{"formula": "W3MoSi8", "sg": "P2/m", "case": "-3% equibiaxial strain in (010)", "xc": "DFT (r2SCAN)", "lattice constant a [Å]": 4.380, "lattice constant b [Å]": 4.589, "lattice constant c [Å]": 7.615, "density [g/cm³]": 9.461, "mean distance to the nearest neighbour [Å]": 2.518, "shortest distance from Mo to its first shell of neighbours [Å]": 2.529}
{"formula": "Ti2TaNbN4", "sg": "R3m", "case": "+1.6% equibiaxial strain in (0001)", "xc": "DFT (PBEsol)", "volume [Å³ per atom]": 10.1}
{"formula": "Ge4S2SeTe", "sg": "Pm", "xc": "rev-vdW-DF2", "hole mass (harmonic mean over directions) [m_e]": 0.297}
{"formula": "β-NaFeO2-type magnesium silicon nitride", "xc": "RPBE", "hole mass (harmonic mean over directions) [m_e]": 1.429}
{"formula": "YScNb2O8", "sg": "P2", "xc": "DFT (PBEsol)", "hole mass (harmonic mean over directions) [m_e]": 2.286}
{"formula": "VTa2NbO8", "sg": "Cmmm", "case": "-3% equibiaxial strain in (010)", "xc": "revPBE", "density of states within about 0.4 eV of the Fermi level [states/eV per atom]": 0.422, "spin polarisation near the Fermi level [%]": 30.02, "largest spin moment on one atom [μB]": 1.525}
{"formula": "TiNbN2", "sg": "P-6m2", "xc": "DFT (PBE)", "formation energy [eV per atom]": -1.38}
{"formula": "HfS2", "case": "sheet", "xc": "DFT (PBEsol)", "electron affinity [eV]": 5.18}